crystal; symmetry; system; method; remark; result; experiment
Sc2GaAlN4; Cm; -; PET-OMAD-S+D3(BJ) (machine-learned potential); -; lowest optical phonon at the zone centre (negative if imaginary) 152.7 cm⁻¹; -
UIrGa5; P4/mmm; +0.5% uniaxial strain parallel to [100]; SevenNet-0 (machine-learned potential); -; lowest optical phonon at the zone centre (negative if imaginary) 71.25 cm⁻¹; -
ordered In0.5Al0.5Sb; R3m; -1% isotropic strain within the (0001) plane; rev-vdW-DF2; -; lowest optical phonon at the zone centre (negative if imaginary) 37.83 cm⁻¹; -
Ti5Mo2; I4/mmm; -; SevenNet-l3i5 (machine-learned potential); doubtful: it relaxed to a cell whose proportions differ from the given one's by over 8%; lowest optical phonon at the zone centre (negative if imaginary) 56.73 cm⁻¹; -
CrCo4Ga3; P4/mmm; -; DFT-LDA; -; lowest optical phonon at the zone centre (negative if imaginary) 105.8 cm⁻¹; -
La4In5O13; Pbam; -; SevenNet-0 (machine-learned potential); -; lowest optical phonon at the zone centre (negative if imaginary) 35.41 cm⁻¹; -
Zn2SiO4; I-42d; -3% uniaxial deformation along [001], cell otherwise fixed; DFT (PBEsol); -; "lowest optical phonon at the zone centre (negative if imaginary) 97.68 cm⁻¹; mean electronic relative permittivity 3.471; long-wavelength refractive index (mean over directions) 1.863; birefringence (extraordinary less ordinary index) -0.036"; "unstrained Zn2SiO4 (willemite): refractive index = 1.691 (natural mineral); unstrained Zn2SiO4 (willemite, R-3): size of the birefringence = 0.03 (at 589 nm)"
PbCrF6; R-3m; -; MACE-MPA-0 (machine-learned potential); -; lowest optical phonon at the zone centre (negative if imaginary) -76.96 cm⁻¹; -
IrAsTe; Pmn21; -; vdW-DF2; -; lowest optical phonon at the zone centre (negative if imaginary) 83.41 cm⁻¹; -
C10H12O8; P-1; at 3 GPa; r²SCAN+D3(BJ); -; lowest optical phonon at the zone centre (negative if imaginary) 72.14 cm⁻¹; -
C4H3BrN2; P21/c; at 6 GPa; r²SCAN+D3(BJ); -; lowest optical phonon at the zone centre (negative if imaginary) 40.60 cm⁻¹; -
GaSnBi2; Fm-3m; -; AM05; -; lowest optical phonon at the zone centre (negative if imaginary) 65.23 cm⁻¹; -
Mg2Cd2S3Se; Cmm2; -; MACE-MPA-0 (machine-learned potential); -; lowest optical phonon at the zone centre (negative if imaginary) 48.17 cm⁻¹; -
RuCo4Ni3; Pmm2; -; DFT (PBEsol); -; lowest optical phonon at the zone centre (negative if imaginary) 84.17 cm⁻¹; -
CuAgPtNiAl4; Pmmm; -; DFT (PBEsol); -; lowest optical phonon at the zone centre (negative if imaginary) 38.88 cm⁻¹; -
YAlGaN3; Imm2; -; PET-OMat-S (machine-learned potential); -; lowest optical phonon at the zone centre (negative if imaginary) -227.9 cm⁻¹; -
HgCdSTe; R3m; +1% isotropic strain within the (0001) plane; PET-OMat-S (machine-learned potential); -; lowest optical phonon at the zone centre (negative if imaginary) 19.68 cm⁻¹; -
BaCrV2O8; P-3m1; -; PET-OMat-S (machine-learned potential); -; lowest optical phonon at the zone centre (negative if imaginary) -30.45 cm⁻¹; -
TaPt2SSe5; P3m1; -; rVV10; -; lowest optical phonon at the zone centre (negative if imaginary) 20.85 cm⁻¹; -
BaSrRu2O6; Imm2; -; MACE-MPA-0 (machine-learned potential); -; lowest optical phonon at the zone centre (negative if imaginary) -30.82 cm⁻¹; -
Sc4Ru; I4/m; -; PET-OMat-S (machine-learned potential); -; lowest optical phonon at the zone centre (negative if imaginary) 81.04 cm⁻¹; -
BeCdSnPbP4; I-4; -; MACE-MPA-0 (machine-learned potential); -; lowest optical phonon at the zone centre (negative if imaginary) 62.82 cm⁻¹; -
YPdAs2; P4/nmm; -; PET-OMat-S (machine-learned potential); -; lowest optical phonon at the zone centre (negative if imaginary) 64.67 cm⁻¹; -
Sc6SnTe4S; C2/m; -; PET-MAD-S 1.6 (machine-learned potential); -; lowest optical phonon at the zone centre (negative if imaginary) 66.29 cm⁻¹; -